Simulation summary

With GGA-PBEsol, we obtain for Nb2Fe intermetallic (space group I4/mmm, tetragonal) (remark: without LO-TO splitting) a highest Γ-point phonon frequency of 246 1/cm.